First-principles data

| Crystal | Space group | Method | Result |
|---|---|---|---|
| MnNH3S | P-1, #2 | r2SCAN+rVV10 | average volume per atom 12.5 A^3/atom |
| CrCsCl3 | I4/mcm, #140 | r2SCAN+U | calculated density 3.59 g cm⁻³; signed distance to the hull of all other phases (positive above) 16 meV/atom |
| GaNi3Zn2O8 | R3m, #160 | DFT (r2SCAN) | calculated electronic band gap 0.00 eV |
| HfMnSi | P-62m | DFT (r2SCAN) | average volume per atom 15.7 A^3/atom |